Computed values

formula; symmetry; system; theory; remark; result
ordered Ga₀.₂Al₀.₈N; #71; -; HISS; -; electron effective mass 0.51 m_e
Zr₄IrPt; #124; neutral iridium vacancy, 24-atom simulation cell; vdW-DF-C09; doubtful: the average over energy may be far from the value at the Fermi level itself, and can even change the other way; density of states within about 0.4 eV of the Fermi level 1.251 states/eV per atom
ZrNi₅Al₄; #123; neutral nickel vacancy (site 2 of 3), 40-atom simulation cell; TM; -; density of states within about 0.4 eV of the Fermi level 0.589 states/eV per atom
Li₂TeCl₆; #162; -; r2SCAN+D3(BJ); -; electron effective mass 1.10 m_e
CaCuGa₂Si; #5; -; PET-OMAD-S (machine-learned potential); -; volume 17.4 Å³/atom
TiNbGe; P4/nmm; (101) surface, 9.7 Å film; HISS; doubtful: it includes the strain energy of another functional's geometry; surface energy 2.70 J/m2
Na₂MgIrO₄; #10; oxygen-site chlorine (6-fold site), 1/16 substitution; r²SCAN; -; "lattice constant a 5.307 Å; lattice constant b 3.162 Å; lattice constant c 5.626 Å; mean distance from the doped site to its 6 nearest neighbours 2.438 Å; change in volume per atom 3.869 %"
RhPd₃; #221; neutral rhodium on the palladium site, 32-atom simulation cell; HSE; -; density of states within about 0.4 eV of the Fermi level 1.070 states/eV per atom
Cs4Mg2Pb2AsP3; Fmm2; -; HSE; doubtful: it includes the strain energy of another functional's geometry; energy of mixing from Cs2MgPbP2 and Cs2MgPbAs2 in the P-4m2 structure 1.835 meV/atom
Nb₃Au₂; #139; (1 1 0) facet, 4.8 Å thick layer; GGA-PBEsol; -; work function 4.59 eV
Mg₃PtPd₂Ga₃; #189; (10-10) facet, 6.0 Å thick layer; r²SCAN; doubtful: the k-mesh, or the interpolation on it, may be too coarse; work function 3.94 eV
YRhH₆; #166; yttrium-site strontium, 1/8 substitution; HSE; doubtful: it includes the strain energy of another functional's geometry; substitution energy 2.35 eV